Computed values

TaVCo₂Ni₂Si₆ (space group Pm), 2/2 SL
functional: DFT (r2SCAN)
mean Ta–neighbor distance (10 nearest neighbors): 2.613 Å
mean V–neighbor distance (10 nearest neighbors): 2.558 Å

tantalum titanium silicide (TaTiSi₄) (space group F222), 1/1 SL
functional: DFT (r2SCAN)
mean Ta–neighbor distance (10 nearest neighbors): 2.693 Å

Ta₄InGa intermetallic (space group C2/m)
functional: DFT (r2SCAN)
mean Ta–neighbor distance (10 nearest neighbors): 2.898 Å